Within r²SCAN, HfCo4Zn2Ge [P4/mmm] is found to have a bulk modulus of 193 GPa.
Within MACE-MPA-0 (machine-learned potential), Nb2Mo3 [R-3m, #166] is found to have an elastic constant C44 of 129.2 GPa, a Poisson's ratio (Hill average) of 0.351, a longitudinal speed of sound in a polycrystal of 6.427 km/s, a transverse speed of sound in a polycrystal of 3.080 km/s and an elastic Debye temperature of 404.2 K. When Nb0.4Mo0.6 (alloy, bcc, Im-3m) is measured, the Debye temperature is 429 K (calorimetric).